formula; symmetry; system; theory; remark; result
In2Ga2PSbAs2; C2; -; PBEsol+D3(BJ); doubtful: it includes the strain energy of another functional's geometry; ΔE_f -0.1 eV per atom
CuGaAsCl; I2_12_12_1; -; DFT-PBE; -; average volume per atom 23 Å³/atom
GeSSe; -; two-dimensional crystal, in-plane strain: -2%, biaxial; HSE06+D3(BJ); -; calculated bandgap energy 0.4 eV
PbSiGe2; P3m1; -; PET-OMAD-S (machine-learned potential); -; min. optical phonon freq. at Γ (imag. as negative) 18.27 1/cm